Task: estimate the r2SCAN result for elpasolite ScKCs2Cl6.
Answer: shear modulus G 10 GPa and Young's modulus of elasticity 25 GPa

Task: estimate the r2SCAN+rVV10 result for Cr3Si11O16Se9 [#12].
Answer: shear modulus G 18 GPa and Young's modulus of elasticity 49 GPa